## Be3Cd5S7Te (Cm, no. 8)
MACE-MPA-0 (machine-learned potential) results
lowest q = 0 optical phonon frequency ν_opt (minus sign if imaginary): 41.82 cm⁻¹

## BaMgZn2 (R3m, no. 160)
PBEsol results
lowest q = 0 optical phonon frequency ν_opt (minus sign if imaginary): 64.84 cm⁻¹

## MgAu5Hg2 (I4/mmm)
r²SCAN results
lowest q = 0 optical phonon frequency ν_opt (minus sign if imaginary): 27.51 cm⁻¹

## LiLu2NbO6 (P21/c)
SevenNet-0 (machine-learned potential) results
lowest q = 0 optical phonon frequency ν_opt (minus sign if imaginary): -59.21 cm⁻¹

## SrGeF6 (Fm-3m)
SevenNet-0 (machine-learned potential) results
lowest q = 0 optical phonon frequency ν_opt (minus sign if imaginary): -40.27 cm⁻¹

## WGeSi2O8 (P3)
PET-OMAD-S (machine-learned potential) results
lowest q = 0 optical phonon frequency ν_opt (minus sign if imaginary): -68.86 cm⁻¹

## CoPt3 (I4/mmm, no. 139)
LDA results
lowest q = 0 optical phonon frequency ν_opt (minus sign if imaginary): 110.3 cm⁻¹

## Cl5N2P (P1, no. 1)
PET-MAD-S 1.6+D3(BJ) (machine-learned potential) results
lowest q = 0 optical phonon frequency ν_opt (minus sign if imaginary): 38.66 cm⁻¹

## Ag3Ni6Ru (P3m1, no. 156)
MACE-MPA-0 (machine-learned potential) results
lowest q = 0 optical phonon frequency ν_opt (minus sign if imaginary): 25.81 cm⁻¹

## BGaN2 (P-6m2, no. 187)
rev-vdW-DF2 results
lowest q = 0 optical phonon frequency ν_opt (minus sign if imaginary): -189.7 cm⁻¹

## CoCu5 (C2/m, no. 12)
MACE-MPA-0 (machine-learned potential) results
lowest q = 0 optical phonon frequency ν_opt (minus sign if imaginary): 110.9 cm⁻¹

## CoFeRhV (Pmmm, no. 47)
PBEsol results
lowest q = 0 optical phonon frequency ν_opt (minus sign if imaginary): 165.0 cm⁻¹

## ordered W0.0625Mo0.9375 (Pm-3m, no. 221)
PET-OMAD-S (machine-learned potential) results
lowest q = 0 optical phonon frequency ν_opt (minus sign if imaginary): 130.9 cm⁻¹

## Na2UO3 (C2/m)
MACE-MPA-0+D3(BJ) (machine-learned potential) results
lowest q = 0 optical phonon frequency ν_opt (minus sign if imaginary): 89.19 cm⁻¹

## Ru2NiAl (P4/mmm)
PBEsol results
lowest q = 0 optical phonon frequency ν_opt (minus sign if imaginary): 56.39 cm⁻¹

## Co4Mo2TaZr (P-4m2, no. 115)
PET-OMat-S (machine-learned potential) results
lowest q = 0 optical phonon frequency ν_opt (minus sign if imaginary): 53.92 cm⁻¹

## Y2InAlN4 (C2/m)
PBEsol results
lowest q = 0 optical phonon frequency ν_opt (minus sign if imaginary): 110.5 cm⁻¹
direction-averaged optical dielectric constant: 8.329
mean long-wavelength refractive index: 2.886

## WMoS3Se, sheet, -2% uniaxial strain in its plane, at right angles to a shortest lattice vector
PBEsol results
lowest q = 0 optical phonon frequency ν_opt (minus sign if imaginary): 130.0 cm⁻¹

## AgCu2Ni3Sb2 (R3m, no. 160)
MACE-MPA-0 (machine-learned potential) results
lowest q = 0 optical phonon frequency ν_opt (minus sign if imaginary): 41.89 cm⁻¹

## SnSi3O8 (C2)
PBEsol results
lowest q = 0 optical phonon frequency ν_opt (minus sign if imaginary): 62.19 cm⁻¹
direction-averaged optical dielectric constant: 2.524
mean long-wavelength refractive index: 1.589

## Pt4NiCd (P4/mmm)
r²SCAN results
lowest q = 0 optical phonon frequency ν_opt (minus sign if imaginary): 57.42 cm⁻¹

## ordered MoS0.5Se1.5 (P3m1, no. 156), +3% biaxial strain parallel to (0001), zero out-of-plane strain
r2SCAN+D3(BJ) results
lowest q = 0 optical phonon frequency ν_opt (minus sign if imaginary): 23.93 cm⁻¹

## Al2Ir2MnRuZr2 (P-4m2, no. 115)
HSE06 results
remark: doubtful
lowest q = 0 optical phonon frequency ν_opt (minus sign if imaginary): 91.95 cm⁻¹

## LiBaCoH6 (F-43m)
MACE-MPA-0 (machine-learned potential) results
lowest q = 0 optical phonon frequency ν_opt (minus sign if imaginary): 111.8 cm⁻¹